Computed values

When a vanadium substitutional on Zr in monoclinic O2Zr (P21/c, monoclinic) (charge -2, spin 3/2, about C1 symmetry, nucleus: Zr with 7 O at 2.03 to 2.28 Å, 3.14 Å from the atom with the most spin) is calculated with DD-PBE0 on HSE06 geometries (remark: hardly checked against measurements for such a metal; the isotropic part lacks core polarization), the ⁹¹Zr anisotropic hyperfine coupling constant b (A∥ = a + 2b) is -0.17 MHz.
When N on O's site next to N on O's site in HfZrO4 (Pc) (polar orthorhombic phase, Hf and Zr in alternate (001) planes, charge +3, spin 1/2, on the O site with 2 Hf and 1 Zr at a mean 2.11 Å and the O site with 2 Hf and 2 Zr at a mean 2.19 Å, about C1 symmetry, nucleus: Zr with 5 O at 1.97 to 2.20 Å and 2 N at 2.26 to 2.42 Å, 2.42 Å from the atom with the most spin) is calculated with HSE (remark: the isotropic part lacks core polarization), the ⁹¹Zr anisotropic hyperfine coupling constant b (A∥ = a + 2b) is -7.75 MHz.